Simulation summary

TiMo2 [P-3m1], (0001) surface, 8.3 Å film by PBEsol => work function Φ 3.92 eV